Calculated properties

| Formula | Symmetry | Case | Method | Remark | Result |
|---|---|---|---|---|---|
| clean Ru(0001) surface | - | reaction C2H5O* + H2O → EtOH + OH* at a full inhibitor layer of ethanol (bound by EtOH → C2H5O* + ½ H2; 5.7 per nm²), simulation cell cross-section 1.57 nm² | optB88-vdW//r2SCAN+rVV10 | r2SCAN+rVV10 missed its lab check on layers' densities and losses; a barrierless path may exist; includes a rearrangement of the surface | activation barrier (from the adsorbed state) 0.14 eV |
| bcc Mo | - | molybdenum-vacancy-assisted migration of molybdenum-site gold, path: the lowest for long-range travel | DFT-r2SCAN | the same calculation in PBEsol missed its lab check | migration volume (positive if pressure raises the barrier) 0.6 Å³; slope of the migration barrier with tensile biaxial strain in the (110) plane (minimum over orientations) -63 meV/%; slope of the migration barrier with tensile biaxial strain in the (110) plane (maximum over orientations) 54 meV/%; slope of the migration barrier with tensile strain under uniaxial stress along [100] (minimum over orientations) -9 meV/%; slope of the migration barrier with tensile strain under uniaxial stress along [100] (maximum over orientations) 3 meV/% |
| interstitial F in amorphous In-Ga-Zn oxide (In:Ga:Zn = 1:3:6) | - | charge -1, as a fluoride ion, with F bonded to In at 2.13 Å, In at 2.21 Å | DFT-r2SCAN | a learned potential made the glass | highest harmonic wavenumber of the defect's atoms, with the host held 419 cm-1; Bader charge of that F -0.80 e |
| gas-phase protolysis Ru(dmpd)2 + HCOOH → Ru(HCOO)(dmpd) + Hdmpd | - | Hdmpd: 2,4-dimethyl-1,3-pentadiene, dmpd: 2,4-dimethylpentadienyl | transition-state theory with Eckart tunneling on r2SCAN-D4//ωB97X-D3(BJ) | the same calculation in ωB97M-V missed its lab check on rates; part of the path wasn't followed, so the barrier may be higher | log10 of the rate constant in cm³ molecule⁻¹ s⁻¹ (100 °C, high-pressure limit) -17.9; log10 of the rate constant in cm³ molecule⁻¹ s⁻¹ (200 °C, high-pressure limit) -17.3; log10 of the rate constant in cm³ molecule⁻¹ s⁻¹ (300 °C, high-pressure limit) -16.8; log10 of the rate constant in cm³ molecule⁻¹ s⁻¹ (400 °C, high-pressure limit) -16.5 |
| cleavage of the Ti–O bond by HF in water for the TiF<sub>3</sub>-OTi(OH)<sub>3</sub> cluster model of TiO<sub>2</sub> | - | explicit solvation by 3 further H2O, 1 mol dm⁻³ etchant, mechanism in which the metal first coordinates the new ligand | ωB97M-V/SMD//B3LYP-D4 | this method missed its lab check; the change with temperature is unreliable; rough, as its top isn't a saddle; the metal has fewer neighbors than in many solids, so may react far more easily than its film; the metal may hold too few waters; ωB97M-V's barriers on metals are below measured ones; forms with a further bridge, which can be much lower, were left out | Gibbs energy barrier at 80 °C (largest rise from the reactants or any minimum reached first) 48.0 kJ/mol; log10 of the Eyring rate per bond in s⁻¹ (80 °C, 1 mol/L of etchant) 5.8 |
| cleavage of the Ga–O bond in the Ga(OH)<sub>2</sub>(H<sub>2</sub>O)–OIn(OH)<sub>2</sub>(H<sub>2</sub>O) cluster (a model of In, Ga, Zn or Sn oxide, e.g. IGZO or ITO) by aqueous HCl | - | extra explicit H2O: 3, etchant: 1 mol/L, preassociated, pathway: metal binds incoming ligand first | ωB97M-V/SMD//B3LYP-D4 | this method missed its lab check; in ωB97M-V/SMD it lies below a neighboring minimum, so is no barrier from that side; includes the metal's uptake of water; the metal may hold too few waters; forms with a further bridge, which can be much lower, were left out | Gibbs energy of the second transition state relative to the separated reactants (Ga-O breaks, 25 °C) -65.1 kJ/mol |
| initially bare amorphous HfO2, after adsorbing 2.5 HBr per nm² | - | 1.20 nm² cell | r2SCAN+rVV10 | a rebuilt layer, which a real surface needn't reach; one patch of a glass that a learned potential made | mean Bader charge before the modification (surface O bonded to 1 H of the added atoms) -1.28 e; mean Bader charge after the modification (surface O bonded to 1 H of the added atoms) -1.31 e; mean length of the intact back bonds to Hf before the modification (surface O bonded to 1 H of the added atoms) 1.979 Å; mean length of the intact back bonds to Hf after the modification (surface O bonded to 1 H of the added atoms) 2.153 Å |
| rutile SnO2 | P42/mnm | Ti on Sn's site, in its lowest form at each charge | DD-r2SCAN | not checked against measurements | relaxation volume (charge +1, Fermi level at the valence band top) -3.2 Å³; relaxation volume (charge +1, Fermi level at the conduction band bottom) 5.5 Å³ |
| reaction RuH2(PF3)4(g) + SiCl4(g) + H2(g) → RuSi(s) + 4 PF3(g) + 4 HCl(g) | - | - | optB88-vdW//rev-vdW-DF2 | this method missed its lab check, putting depositions too far uphill | electronic reaction energy 4.21 eV; reaction free energy with each gas at 1 bar (200 °C) 0.25 eV; reaction free energy with each gas at 1 bar (300 °C) -0.52 eV; reaction free energy with each gas at 1 bar (400 °C) -1.27 eV |
| Si-I | - | boron-vacancy complex, charge 0, Cs symmetry, local vibrational mode: the highest of 2 | RPBE at r2SCAN's lattice | - | harmonic wavenumber (64-site cell, one k-point) 693 cm-1 |
| Ir + PF<sub>3</sub> dissociation channel of the isolated Ir(PF<sub>3</sub>) molecule | - | - | CCSD(T)//ωB97X-D3(BJ) | not checked against measurements; includes a large, rough spin-orbit shift | bond dissociation energy at 0 K 2.67 eV |
| H-covered InP(001)-2×2 | - | neutral Zn atom on In's site, one H per dimer, 1.39 nm² cell | RPBE//r2SCAN+rVV10 | r2SCAN+rVV10 missed its lab check; a carrier lies partly on the slab's underside | segregation energy from the tenth atomic layer to the second atomic layer (negative if favourable) -0.19 eV; segregation energy from the tenth atomic layer to the fourth atomic layer (negative if favourable) -0.21 eV; segregation energy from the tenth atomic layer to the sixth atomic layer (negative if favourable) -0.07 eV; segregation energy from the tenth atomic layer to the eighth atomic layer (negative if favourable) -0.04 eV |
| bond-breaking step that turns adsorbed CH<sub>3</sub>CHCH<sub>3</sub> into adsorbed CH<sub>3</sub>CCH<sub>3</sub> plus hydrogen adatom on Co/Si-terminated CoSi(100) | - | - | r2SCAN+rVV10//rev-vdW-DF2 | not checked against measurements; the slab's lower magnetic state isn't used | reaction energy (each species adsorbed separately) 0.24 eV |
| (1-102) face of alpha-phase Al<sub>2</sub>O<sub>3</sub>, hydroxylated to 4.1 terminally bound and 4.1 bridge-bonded OH per nm² | - | surface O atom (bonded to 3 Al; 1.4 Å below the surface's top heavy atom; one of 5 alike) | r2SCAN ΔSCF on r2SCAN+rVV10 geometries | - | core-level O 1s binding energy (from the vacuum level, calibrated to one measured line) 534.99 eV; core-level O 1s binding-energy shift (relative to the substrate's own line) -0.83 eV; initial-state part of the O 1s shift (relative to the substrate's own line) -0.99 eV; final-state (screening) part of the O 1s shift (relative to the substrate's own line) 0.16 eV |
| *Ta(CH<sub>3</sub>O)(NH) + *H → *Ta(NH) + *CH<sub>3</sub>OH step over N-terminated ε-phase TaN(10-11) | - | - | r2SCAN+rVV10//rev-vdW-DF2 | this method puts whole depositions too far uphill | reaction energy (each species adsorbed separately) 2.10 eV |
| wurtzite Al<sub>0.75</sub>Sc<sub>0.25</sub>N with 6.25% Ca on the cation sublattice compensated by V_N on 2.08% of N sites | - | stress-free, Al<sub>33</sub>Sc<sub>12</sub>Ca<sub>3</sub>N<sub>47</sub> SQS supercell, one configuration | r2SCAN+rVV10 | - | effective coordination number of N 3.7; mean bond length of N 1.937 Å |